Simulation summary

compound	symmetry	system	experimental value	theory	remark	result
Ti2Pt2Pd	P4/mbm	-	-	EAM (force field)	without LO-TO splitting	top zone-centre optical mode 284 cm^-1
InGaAs2	P-4m2	(100) surface, 18.7 Å film	bulk Ga0.5In0.5As (alloy, F-43m): band gap 0.75 eV	HISS	-	computed minimum direct band gap 1.373 eV
LaCuIn	P-62m	(10-10) surface, 12.9 Å film	-	MACE-MPA-0 (machine-learned potential)	-	surface formation energy 0.9 J m-2
MgCd3Zn2Te6	Cm	-	-	hybrid DFT (HSE06)	-	density 5.299 g cm⁻³; average nearest-neighbour interatomic distance 2.730 Å; cell parameter a 23.50 Å; b lattice parameter 4.514 Å; unit-cell edge length c 7.430 Å; β (conventional cell) 90.02 deg
SnGaMg14	No. 38	neutral point defect Vac_Mg (site 5 of 7), relative to the pure elements, supercell of 32 atoms	-	hybrid DFT (HSE06)	doubtful: it includes the strain energy of another functional's geometry	formation energy E_f 0.7 eV
Rh2LaP2	No. 129	-	-	hybrid DFT (HSE06)	-	DOS within ~0.2 eV of EF 0.379 states/eV per atom
GeAs2Te4	No. 166	point defect S_Ge, substitution level 1/4	-	hybrid DFT (HSE06)	doubtful: it includes the strain energy of another functional's geometry	substitutional energy 1.8 eV
RhIr4	No. 87	(110) facet, 8.5 Å slab	-	hybrid DFT (HSE06)	-	computed band gap Eg 0.0 eV
Cu2InTl3Cl4Br4	No. 38	-	-	DFT (PBEsol)	-	formation energy from the elements -0.7 eV/atom
monoclinic Ga2Se3	-	point defect Sc_Ga (site 2 of 2), substitution level 1/20	-	hybrid DFT (HSE06)	-	cell parameter a 6.769 Å; b lattice parameter 11.92 Å; unit-cell edge length c 6.718 Å; mean dopant–neighbour distance over the 4 closest atoms 2.572 Å; change in average atomic volume 1.293 %
GaRh2Ir4Mo	No. 123	-	-	DFT (PBEsol)	-	formation energy from the elements -0.3 eV/atom
Ag2In	Pnma	-	-	DFT (r2SCAN)	-	cell parameter a 6.010 Å; b lattice parameter 4.241 Å; unit-cell edge length c 8.882 Å; density 9.700 g cm⁻³; average nearest-neighbour interatomic distance 2.932 Å; minimum interatomic distance 2.920 Å
Fe3Zr2Si	No. 194	(10-10) facet, 8.5 Å slab	-	HISS	-	WF 3.7 eV
Ga3Ba	No. 194	(10-11) facet, 3.6 Å slab	-	DFT (r2SCAN)	-	surface formation energy 0.5 J m-2
SnGeO3	No. 148	-	-	rev-vdW-DF2	-	formation energy from the elements -1.5 eV/atom
SnIn2Ti5	No. 139	(100) facet, 8.3 Å slab	-	HISS	-	WF 4.3 eV